First-principles data

antiparallel bilayer of CdI2-type ZnBr2 on SnS2 sliding from AbC AcB to AbC BaC stacking, bottom-up stacking notation, uppercase anions, strained into a commensurate 1×1 cell / r2SCAN+rVV10 (remark: not checked against measurements) / unit cell length a 3.681 Å / ε_biax(SnS₂ layer) 0.70 % / biaxial strain of the CdI2-type ZnBr2 layer -1.16 % / change in the electrostatic potential jump, upper minus lower vacuum -7.8 mV / 2D switchable OOP polarization (half the absolute change in dipole moment per area) 0.035 pC/m / Eb (AbC AcB stacking) 13.92 meV/Å^2
AcBbA BcCaB to AcBbA CaAbC sliding transition in a bilayer of α-In₂Se₃-type In₂S₃ with the fourfold sides facing, under a normal load of 2 GPa, stacking sequence read from the bottom, uppercase = anion / r2SCAN+rVV10 (remark: not checked against measurements; a layer's own planes slip at some shifts, so it may keep its form only by symmetry) / fixed lattice constant (a = a_monolayer) 3.868 Å / change in the electrostatic potential jump, upper minus lower vacuum -54.4 mV / 2D switchable OOP polarization (half the absolute change in dipole moment per area) 0.241 pC/m